Simulation summary

PET-OMat-S (machine-learned potential) predicts that a (100)-oriented surface of monoclinic cesium thallium chloride (Cs2Tl3Cl5) (No. 12) (20.0 Å thin film) has a surface energy σ of 0.2 J/m².

HSE gives a Sc-for-Gd substitution in hexagonal Gd2O3 (1 in every 12 substituted) a calculated width of the largest electronic gap close to EF of 5.272 eV, a calculated energy gap between occupied and unoccupied states of 5.272 eV, a net μ_spin per cell of 77 Bohr magnetons and a largest atomic spin magnetic moment of 6.845 Bohr magnetons. As measured, undoped Gd2O3 (Ia-3) has a band gap of 5.5 eV.

r2SCAN+D3(BJ) gives a (100)-oriented surface of tetragonal Ti5Zn2Al intermetallic (No. 139) (7.9 Å thin film) (remark: doubtful: it includes the strain energy of another functional's geometry) a surface energy σ of 2.3 J/m².

DFT-LDA gives Ta substituting for Al in WAlO4 (C2/m) (1 in 6) (remark: doubtful: it includes the strain energy of another functional's geometry) an energy of substitution of 1.8 eV.

r²SCAN predicts that hexagonal Hf4GePN2 (No. 187) has a formation energy per atom of -1.4 eV atom⁻¹.

HISS gives a thin (001)-oriented layer of GeO2 (≈10 Å thick, O → Te substitution at the outermost O sites) a calculated Eg of 0.0 eV.

MACE-MPA-0 (machine-learned potential) predicts that NiCo3B2 (Fmm2) has a V/N of 9 Å3/atom.

PET-MAD-S 1.6 (machine-learned potential) predicts that orthorhombic CdGeAs2 (No. 43) has a V/N of 25 Å3/atom.

r²SCAN predicts that a neutral N interstitial in tetragonal barium zirconium iron oxide (Ba2ZrFeO6) (No. 139) (30-atom supercell) has a DOS near EF (about ±0.4 eV) of 0.122 states/eV per atom, a spin polarization around the Fermi energy of 71.73 %, a net μ_spin per cell of 13 Bohr magnetons and a largest atomic spin magnetic moment of 3.841 Bohr magnetons.

DFT-LDA gives a (110)-oriented surface of cubic rhodium zinc antimonide (RhZnSb) (No. 216) (12.8 Å thin film) a DOS near EF (about ±0.2 eV) of 0.572 states/eV per atom.

PBEsol+DMFT gives Zn3V2O8 (Cmce) a largest long-lived d-shell local moment in the paramagnetic state of 0.017 Bohr magnetons and a maximum equal-time d-shell moment of 1.478 Bohr magnetons.

GGA-PBEsol predicts that hexagonal ScZr2Zn6 intermetallic (No. 191) has a formation energy per atom of -0.3 eV atom⁻¹.

r2SCAN+rVV10 predicts that a Ga-for-Pb substitution (8-fold site) in orthorhombic lead zirconium oxide (PbZrO3) (No. 55) (1 in every 8 substituted) has an energy of substitution of 0.9 eV.

MACE-MPA-0 (machine-learned potential) gives orthorhombic Ti2RuFe2IrZnGa (No. 24) a polycrystalline shear wave velocity of 2.963 km/s and a Debye temperature from elastic constants of 413.0 K.

MS-PBEl gives monoclinic Ti3NbAl8 intermetallic (No. 8) a DOS near EF (about ±0.4 eV) of 0.419 states/eV per atom.

r2SCAN+D3(BJ) gives a Zn-for-Ru substitution in orthorhombic RuB2 (1 in every 8 substituted) a DOS near EF (about ±0.4 eV) of 0.242 states/eV per atom.